Computed values

Q: What does r2SCAN give for Sr2GaIrAsO3 [P4/nmm]?
A: The ΔEf is -2.1 eV/atom.